DFT results

the reaction COH* → OH* + C* on Rh(111) / r²SCAN+rVV10//rev-vdW-DF2 (remark: the same calculation in rev-vdW-DF2 missed its lab check; the slab's lower magnetic state isn't used) / activation barrier from the adsorbed reactant: 1.70 eV
reaction CH2NH* → CH2N* + H* on Si-terminated ZrSi2(021) (axes c < a < b) / r²SCAN+rVV10//rev-vdW-DF2 (remark: the same calculation in rev-vdW-DF2 missed its lab check) / activation barrier from the adsorbed reactant: 1.27 eV / energy of the transition state relative to the gas-phase reactant: -0.88 eV
the reaction CHCN* → CH* + CN* on Si-terminated CoSi2(111) / RPBE//rev-vdW-DF2 / activation barrier from the adsorbed reactant: 1.44 eV
reaction Ta(NH2)Cp(CO)* → Ta(NH2)(Cp)* + CO* on N-terminated ε-TaN(10-11) / RPBE//rev-vdW-DF2 / activation barrier from the adsorbed reactant: 1.59 eV